We ran r²SCAN+DMFT at 600 K with J = 1.3 eV and a fixed double counting, paramagnetic, with an assumed rate for phonons on NdFe2P2 (space group I4/mmm) (j: 1.3, double counting: fixed, bands: r2scan, kelvin: 600) and found that its paramagnet's resistivity at 600 K by DMFT is 82 μΩ cm.
We ran r²SCAN+DMFT at 600 K with J = 0.2 eV and a fixed double counting, paramagnetic, with an assumed rate for phonons on Mn3Co4Al (space group No. 139) (j: 0.2, double counting: fixed, bands: r2scan, kelvin: 600) (remark: with mostly assumed scattering) and found that its paramagnet's resistivity at 600 K by DMFT is 57 μΩ cm.